reaction SeOF2(g) → SeF2(g) + O(g)
functional: PBE0-D3(BJ)//ωB97X-D3(BJ)
remark: not checked against measurements
bond dissociation energy at 0 K: 4.47 eV